Computed values

SiH₂CH₃* → SiHCH₃* + H* on the Si-terminated C54-TiSi₂(111) surface
functional: RPBE//rev-vdW-DF2
remark: not checked against measurements
reaction energy (each species adsorbed separately): -0.12 eV

β-Si3N4 (P63/m), Mn on Si's site, charge -2, spin 5/2, about Cs symmetry, nucleus: N with 3 Si at 1.73 to 1.76 Å, 3.05 Å from the atom with the most spin
functional: DD-PBE0 on HSE06 geometries
isotropic ¹⁴N hyperfine coupling a: 0.67 MHz
axial ¹⁴N hyperfine coupling b (A∥ = a + 2b): 0.31 MHz
quadrupole coupling eQVzz/h of ¹⁴N: -2.43 MHz
net spin on the atom (in its Voronoi cell): 0.018 electrons

bare Mo(110) surface, N atom (bonded to 2 C and Si, and to Mo of the surface) of intact adsorbed SiMe3(NMe2), coverage 0.89 per nm²
functional: r2SCAN+rVV10
remark: at best metastable, as a reacted form is lower
bond length N-C: 1.48 Å
bond length N-Si: 1.82 Å
bond length N-Mo (to the surface): 2.43 Å
height above the adsorbate-free surface's top heavy atom: 2.5 Å

filled skutterudite Ru₄LaSb₁₂, r2SCAN structure
functional: LAK + Boltzmann transport with a constant relaxation time
remark: the same calculation in r2SCAN missed its lab check on Hall coefficients for a constant mean free path
ordinary weak-field Hall coefficient at 295 K (negative if electron-like): 22.1 ×10⁻¹⁰ m³/C

a-SiO₂ with CH₃ bonded to surface Si at 4.1 groups/nm², C atom (in C4H8O; bonded to 3 H and C) of reacted butanal (turned into C5H11O (with CH3 from the slab, on Si)), coverage 0.69 per nm²
functional: r2SCAN+rVV10
remark: one small patch, and a learned potential made the glass; other products may be lower
bond length C-H: 1.09 Å
bond length C-C: 1.52 Å
height above the adsorbate-free surface's top heavy atom: 2.6 Å

C₂H₄ on Co/Si-terminated CoSi₂(110)
functional: detailed balance with unit sticking on rev-vdW-DF2
remark: this method missed its lab check on binding energies
log10 of the desorption rate constant in s⁻¹ (200 °C): 2.6
log10 of the desorption rate constant in s⁻¹ (300 °C): 5.1
log10 of the desorption rate constant in s⁻¹ (400 °C): 6.8

clean amorphous InGaZnO₄ surface, surface Zn atom (bonded to 4 O; 1.8 Å below the adsorbate-free surface's top heavy atom) beside intact adsorbed RuCp2, coverage 0.86 per nm²
functional: r2SCAN ΔSCF on r2SCAN+rVV10 geometries
remark: its lab check passed, but had no case like this; one small patch, and a learned potential made the glass; its calibration, in a metal, may not carry over; a bond of the surface opens
core-level Zn 2p3/2 binding energy (from the vacuum level of the adsorbate-free surface, calibrated to one measured line): 1027.46 eV

one F atom replacing one O atom in amorphous In-Ga-Zn oxide (In:Ga:Zn atomic ratio 2:1:3), at an O site originally bonded to In at 2.10 Å, In at 2.10 Å, Zn at 2.17 Å, In at 2.26 Å, Fermi level at the conduction band minimum, against ½F2 and ½O2
functional: HISS
remark: a learned potential made the glass; not checked against measurements; one site in one model
formation energy (charge +1): -1.05 eV
formation energy (charge -1): 1.08 eV